DFT results

compound  system  functional  remark  result
polar orthorhombic (Pca21) Hf$_{0.5}$Zr$_{0.5}$O$_{2}$ with La on 3.12% of the cation sites and F on 1.56% of the anion sites  stress-free, one quasi-random Zr16Hf15LaO63F cell, lowest unconstrained path found for polarization reversal in 32 formula units  GGA-PBEsol  not checked against measurements  switching barrier E$_{b}$ 48.0 meV per formula unit
polar orthorhombic (Pca21) ZrO2 with Zn on 3.12% of the cation sites and compensating vacancies on 1.56% of the O sites  (001) film at 0% biaxial strain, one quasi-random Zr31ZnO63 cell, uniform polarization reversal through the tetragonal structure  r2SCAN+rVV10  not checked against measurements  switching barrier E$_{b}$ 30.5 meV per formula unit; energy offset of the reversed-polarization state from the starting state, without dopant migration 7.7 meV per formula unit; spontaneous polarization P$_{s}$ (half the switched charge along c) 49.1 μC/cm2
polar orthorhombic (Pca21) ZrO2 with Al on 12.5% of the cation sites and compensating vacancies on 3.12% of the O sites, with the dopants clustered on neighbouring sites  stress-free, Zr28Al4O62 cell, lowest unconstrained path found for polarization reversal in 32 formula units  GGA-PBEsol  not checked against measurements  switching barrier E$_{b}$ 29.1 meV per formula unit
magnesium- and silicon-codoped wurtzite AlN, with 16.7% and 16.7% of cation sites occupied, respectively  (0001) film at +2% biaxial strain, one quasi-random Al32Mg8Si8N48 cell, lowest unconstrained path found for polarization reversal in 48 formula units  LDA  not checked against measurements  switching barrier E$_{b}$ 78.5 meV per formula unit
Ca-doped wurtzite ZnO with Ca on 25% of cation sites  (0001) film at +3% biaxial strain, one quasi-random Zn36Ca12O48 cell, uniform polarization reversal through the layered hexagonal structure  LDA  not checked against measurements  switching barrier E$_{b}$ 71.1 meV per formula unit; energy offset of the reversed-polarization state from the starting state, without dopant migration 2.6 meV per formula unit; spontaneous polarization P$_{s}$ (half the switched charge along c) 56.5 μC/cm2
calcium- and titanium-codoped wurtzite AlN, with 16.7% and 16.7% of cation sites occupied, respectively  (0001) film at +1% biaxial strain, one quasi-random Al32Ca8Ti8N48 cell, uniform polarization reversal through the layered hexagonal structure  GGA-PBEsol  not checked against measurements  switching barrier E$_{b}$ 228.5 meV per formula unit; energy offset of the reversed-polarization state from the starting state, without dopant migration -5.0 meV per formula unit; spontaneous polarization P$_{s}$ (half the switched charge along c) 112.2 μC/cm2
polar orthorhombic (Pca21) Hf0.5Zr0.5O2 with Sc on 9.38% of the cation sites and P on 9.38% of the cation sites  stress-free, one quasi-random Hf13Zr13Sc3P3O64 cell, lowest unconstrained path found for polarization reversal in 32 formula units  LDA  not checked against measurements; may be too low  switching barrier E$_{b}$ 68.4 meV per formula unit
polar orthorhombic (Pca21) HfO2 with Sc on 6.25% of the cation sites and compensating vacancies on 1.56% of the O sites  (001) film at -2% biaxial strain, one quasi-random Hf30Sc2O63 cell, lowest unconstrained path found for polarization reversal in 32 formula units  LDA  not checked against measurements; the path passes a structure below both polar states  switching barrier E$_{b}$ 30.6 meV per formula unit
polar o-Hf$_{0.5}$Zr$_{0.5}$O$_{2}$ with 6.25% of the cations replaced by Er and 1.56% of the O sites left vacant as compensation  (111) film at 0% biaxial strain, one quasi-random Hf15Zr15Er2O63 cell, lowest unconstrained path found for polarization reversal in 32 formula units  r²SCAN  not checked against measurements  switching barrier E$_{b}$ 42.6 meV per formula unit
polar orthorhombic (Pca21) HfO2 with Er on 6.25% of the cation sites and compensating vacancies on 1.56% of the O sites  (001) film at +2% biaxial strain, one quasi-random Hf30Er2O63 cell, uniform polarization reversal through the tetragonal structure  r2SCAN+rVV10  not checked against measurements; the tetragonal structure is no minimum here, so the path may pass by others  switching barrier E$_{b}$ 58.8 meV per formula unit; energy offset of the reversed-polarization state from the starting state, without dopant migration 14.2 meV per formula unit; spontaneous polarization P$_{s}$ (half the switched charge along c) 42.6 μC/cm2
polar orthorhombic (Pca21) ZrO2 with Lu on 6.25% of the cation sites and compensating vacancies on 1.56% of the O sites  (001) film at 0% biaxial strain, one quasi-random Zr30Lu2O63 cell, lowest unconstrained path found for polarization reversal in 32 formula units  GGA-PBEsol  not checked against measurements  switching barrier E$_{b}$ 28.5 meV per formula unit
wurtzite AlN with Mg on 6.25% of the cation sites and Mo on 2.08% of the cation sites  stress-free, one quasi-random Al44Mg3MoN48 cell, lowest unconstrained path found for polarization reversal in 48 formula units  r²SCAN  not checked against measurements  switching barrier E$_{b}$ 73.4 meV per formula unit
Mg-doped, O-deficient Pca2_1 ZrO$_{2}$ with Mg on 3.12% of cation sites and O vacancies on 1.56% (charge-compensating) plus 3.12% (uncompensated) of the O sites  stress-free, one quasi-random Zr31MgO61 cell, uniform polarization reversal with the polar and spacer layers swapping roles  GGA-PBEsol  not checked against measurements  switching barrier E$_{b}$ 37.5 meV per formula unit; energy offset of the reversed-polarization state from the starting state, without dopant migration 28.5 meV per formula unit; spontaneous polarization P$_{s}$ (half the switched charge along c) 48.1 μC/cm2
polar o-HfO$_{2}$ co-doped on the cation sublattice with Y (6.25%) and Nb (6.25%)  (001) film at +2% biaxial strain, one quasi-random Hf28Y2Nb2O64 cell, lowest unconstrained path found for polarization reversal in 32 formula units  r2SCAN+rVV10  not checked against measurements; the path passes a structure below both polar states; its saddle is one of uniform reversal  switching barrier E$_{b}$ 11.5 meV per formula unit
polar orthorhombic (Pca21) HfO2 with Y on 9.38% of the cation sites and V on 9.38% of the cation sites  stress-free, one quasi-random Hf26Y3V3O64 cell, uniform polarization reversal with oxygen crossing the cation planes, through Pbcm  r²SCAN  not checked against measurements  switching barrier E$_{b}$ 140.9 meV per formula unit; energy offset of the reversed-polarization state from the starting state, without dopant migration 10.2 meV per formula unit; spontaneous polarization P$_{s}$ (half the switched charge along c) 83.6 μC/cm2
polar orthorhombic (Pca21) HfO2 with Ti on 6.25% of the cation sites  (111) film at -2% biaxial strain, one quasi-random Hf30Ti2O64 cell, uniform polarization reversal with oxygen crossing the cation planes, through Pbcm  HSE06 on r2SCAN+rVV10 geometries  not checked against measurements  switching barrier E$_{b}$ 156.7 meV per formula unit
polar o-HfO$_{2}$ with 6.25% of the cations replaced by Ca and 3.12% of the O sites left vacant as compensation  (001) film at -2% biaxial strain, one quasi-random Hf30Ca2O62 cell, lowest unconstrained path found for polarization reversal in 32 formula units  HSE06 on r2SCAN+rVV10 geometries  not checked against measurements; the path passes a structure below both polar states  switching barrier E$_{b}$ 29.0 meV per formula unit
polar o-Hf$_{0.5}$Zr$_{0.5}$O$_{2}$ with 3.12% of the cations replaced by Mg and 1.56% of the O sites left vacant as compensation  (001) film at +1% biaxial strain, one quasi-random Zr16Hf15MgO63 cell, uniform polarization reversal through the tetragonal structure  HSE06 on r2SCAN+rVV10 geometries  not checked against measurements  switching barrier E$_{b}$ 48.3 meV per formula unit
strontium- and silicon-codoped wurtzite GaN, with 25% and 25% of cation sites occupied, respectively  stress-free, one quasi-random Ga24Sr12Si12N48 cell, uniform polarization reversal through the layered hexagonal structure  LDA  not checked against measurements  switching barrier E$_{b}$ 342.2 meV per formula unit; energy offset of the reversed-polarization state from the starting state, without dopant migration 15.2 meV per formula unit; spontaneous polarization P$_{s}$ (half the switched charge along c) 121.4 μC/cm2
magnesium- and silicon-codoped wurtzite GaN, with 16.7% and 16.7% of cation sites occupied, respectively  (0001) film at -2% biaxial strain, one quasi-random Ga32Mg8Si8N48 cell, uniform polarization reversal through the layered hexagonal structure  r²SCAN  not checked against measurements  switching barrier E$_{b}$ 605.0 meV per formula unit; energy offset of the reversed-polarization state from the starting state, without dopant migration 2.7 meV per formula unit; spontaneous polarization P$_{s}$ (half the switched charge along c) 142.3 μC/cm2
zinc- and molybdenum-codoped wurtzite AlN, with 25% and 8.33% of cation sites occupied, respectively  stress-free, one quasi-random Al32Zn12Mo4N48 cell, lowest unconstrained path found for polarization reversal in 48 formula units  LDA  not checked against measurements; an electronic state is unsure; a structure has almost no gap, so the k-mesh may be too coarse  switching barrier E$_{b}$ 89.0 meV per formula unit
wurtzite GaN with Ca on 16.7% of the cation sites and Zr on 16.7% of the cation sites  (0001) film at +2% biaxial strain, one quasi-random Ga32Ca8Zr8N48 cell, lowest unconstrained path found for polarization reversal in 48 formula units  GGA-PBEsol  not checked against measurements  switching barrier E$_{b}$ 66.7 meV per formula unit
polar orthorhombic (Pca21) Hf0.5Zr0.5O2 with Mg on 3.12% of the cation sites and Ta on 6.25% of the cation sites  stress-free, one quasi-random Zr15Hf14Ta2MgO64 cell, uniform polarization reversal with the polar and spacer layers swapping roles  GGA-PBEsol  not checked against measurements; another path to the same state is lower  switching barrier E$_{b}$ 86.0 meV per formula unit
polar orthorhombic (Pca21) ZrO2 with Ga on 6.25% of the cation sites and compensating vacancies on 1.56% of the O sites  (001) film at +3% biaxial strain, one quasi-random Zr30Ga2O63 cell, uniform polarization reversal with oxygen crossing the cation planes, through Pbcm  GGA-PBEsol  not checked against measurements; the polar phase is strongly distorted  switching barrier E$_{b}$ 160.0 meV per formula unit; energy offset of the reversed-polarization state from the starting state, without dopant migration 6.5 meV per formula unit; spontaneous polarization P$_{s}$ (half the switched charge along c) 75.9 μC/cm2